First-principles data

r2SCAN+rVV10 gives a film of cubic Al(110) on cubic ZnAl2O4(110) a shortest distance across of 1.73 Å and an interface dipole of -0.656 eV. r2SCAN+rVV10 gives a film of cubic Cu(111) on cubic BAs(111)B a shortest distance across of 1.89 Å and an interface dipole of -0.318 eV. r2SCAN+rVV10 gives a film of cubic Au(100) on monoclinic HfO2(11-1) a shortest distance across of 2.19 Å and an interface dipole of 0.442 eV. r2SCAN+rVV10 gives a film of cubic TiC(100) on cubic Rb2O(100) a shortest distance across of 3.30 Å and an interface dipole of 3.01 eV. r2SCAN+rVV10 predicts that a film of cubic NdPt2(110) on cubic CdF2(110) has a shortest distance across of 2.22 Å and an interface dipole of -1.11 eV. r2SCAN+rVV10 predicts that Cmcm TiSi2(010) on I-42d ZnSiAs2(100) has a shortest distance across of 2.38 Å and an interface dipole of -0.504 eV. r2SCAN+rVV10 gives Fm-3m Cu(100) on P4/nmm BiOCl(001) a shortest distance across of 2.66 Å and an interface dipole of 0.137 eV. r2SCAN+rVV10 predicts that a film of hexagonal AuSn(10-11) on cubic CdTe(100) has a shortest distance across of 2.74 Å and an interface dipole of 0.186 eV. r2SCAN+rVV10 gives a film of cubic LuS(100) on cubic NaCl(100), coincidence cell 2 a shortest distance across of 3.06 Å and an interface dipole of 0.726 eV. r2SCAN+rVV10 predicts that a film of cubic LaB6(111) on trigonal La2O3(0001) has a shortest distance across of 1.51 Å and an interface dipole of 1.04 eV. r2SCAN+rVV10 predicts that a film of hexagonal Pt2B(0001) on cubic ZnS(110) has a shortest distance across of 2.38 Å and an interface dipole of 0.439 eV. r2SCAN+rVV10 predicts that a film of cubic Au(110) on cubic ZnGa2O4(110), coincidence cell 3 has a shortest distance across of 2.13 Å and an interface dipole of -0.570 eV.